Crystal	Symmetry	Method	Result
La2PtIn8	No. 123	DFT (r2SCAN)	field gradient Vzz (Pt) -2.26 ×10²¹ V/m²; field gradient's asymmetry (Pt) 0.00
CsHgF6	No. 12	DFT (r2SCAN)	field gradient Vzz (Hg) 27.0 ×10²¹ V/m²; field gradient's asymmetry (Hg) 0.01
Sc2VIr5B2	P4/mbm	DFT (r2SCAN)	field gradient Vzz (B) -0.29 ×10²¹ V/m²; quadrupole coupling size (B) 0.282 MHz; highest NQR line (B) 0.152 MHz
Mg4AuIn2	No. 139	DFT (r2SCAN)	field gradient Vzz (Au) 14.5 ×10²¹ V/m²; field gradient's asymmetry (Au) 0.00
Rb3AuSn4	No. 59	DFT (r2SCAN)	field gradient Vzz (Au) -40.6 ×10²¹ V/m²; field gradient's asymmetry (Au) 0.15; quadrupole coupling size (Au) 537 MHz; highest NQR line (Au) 270 MHz
ZrTiAu4	No. 123	DFT (r2SCAN)	field gradient Vzz (Zr) 0.24 ×10²¹ V/m²; quadrupole coupling size (Zr) 1.01 MHz
LiAuS	No. 70	DFT (r2SCAN)	field gradient Vzz (Au) -48.5 ×10²¹ V/m²; field gradient's asymmetry (Au) 0.26
Y3Cu4Au2	No. 12	DFT (r2SCAN)	field gradient Vzz (Au) 31.1 ×10²¹ V/m²; field gradient's asymmetry (Au) 0.20; quadrupole coupling size (Au) 412 MHz; highest NQR line (Au) 207 MHz
La5PdAu2	No. 55	DFT (r2SCAN)	field gradient Vzz (Au) -29.1 ×10²¹ V/m²; field gradient's asymmetry (Au) 0.55
NiAuGa	No. 63	DFT (r2SCAN)	field gradient Vzz (Au) 14.1 ×10²¹ V/m²; field gradient's asymmetry (Au) 0.23
Ca2AuSn	No. 38	DFT (r2SCAN)	field gradient Vzz (Au) 38.1 ×10²¹ V/m²; field gradient's asymmetry (Au) 0.00; quadrupole coupling size (Au) 503 MHz; highest NQR line (Au) 252 MHz
Ca2Pd3AuIn2	No. 156	DFT (r2SCAN)	field gradient Vzz (Au) -2.11 ×10²¹ V/m²; field gradient's asymmetry (Au) 0.00; quadrupole coupling size (Au) 27.9 MHz; highest NQR line (Au) 13.9 MHz
Sr8AuGa2	Cm	DFT (r2SCAN)	field gradient Vzz (Au) 18.2 ×10²¹ V/m²; field gradient's asymmetry (Au) 1; quadrupole coupling size (Au) 241 MHz; highest NQR line (Au) 139 MHz; field gradient's asymmetry (Ga) 0.32
TlBa2CuHgO5	No. 107	r2SCAN+U	field gradient Vzz (Hg) -75.3 ×10²¹ V/m²; field gradient's asymmetry (Hg) 0.00; quadrupole coupling size (Hg) 705 MHz; highest NQR line (Hg) 353 MHz
ScPtAu2	No. 139	DFT (r2SCAN)	field gradient Vzz (Au) -5.19 ×10²¹ V/m²; field gradient's asymmetry (Au) 0.00; quadrupole coupling size (Au) 68.6 MHz; highest NQR line (Au) 34.3 MHz
Pd2PtCu4	No. 71	DFT (r2SCAN)	field gradient Vzz (Pt) -9.51 ×10²¹ V/m²; field gradient's asymmetry (Pt) 0.02
NiPt2Zn	No. 65	DFT (r2SCAN)	field gradient Vzz (Pt) 12.4 ×10²¹ V/m²; field gradient's asymmetry (Pt) 0.07
Sc2IrSi2	No. 127	DFT (r2SCAN)	field gradient Vzz (Ir) 5.86 ×10²¹ V/m²; field gradient's asymmetry (Ir) 0.00
Y3IrAgAuIn3	No. 174	DFT (r2SCAN)	field gradient Vzz (Ir) 43.5 ×10²¹ V/m²; field gradient's asymmetry (Ir) 0.00; quadrupole coupling size (Ir) 858 MHz; highest NQR line (Ir) 429 MHz
Sc2OsTl	P4/mmm	DFT (r2SCAN)	field gradient Vzz (Os) 20.8 ×10²¹ V/m²; field gradient's asymmetry (Os) 0.00
Zr2TiAu	Ama2	DFT (r2SCAN)	field gradient Vzz (Au) 1.03 ×10²¹ V/m²; field gradient's asymmetry (Au) 0.94
CaAlIrO6	No. 163	DFT (r2SCAN)	field gradient Vzz (Ir) 9.95 ×10²¹ V/m²; field gradient's asymmetry (Ir) 0.41; quadrupole coupling size (Ir) 196 MHz; highest NQR line (Ir) 101 MHz
YPtAg2	No. 139	DFT (r2SCAN)	field gradient Vzz (Pt) -30.8 ×10²¹ V/m²; field gradient's asymmetry (Pt) 0.00
Sr8Rh3IrO16	I-4	DFT (r2SCAN)	field gradient Vzz (Ir) 18.3 ×10²¹ V/m²; field gradient's asymmetry (Ir) 0.00; quadrupole coupling size (Ir) 360 MHz; highest NQR line (Ir) 180 MHz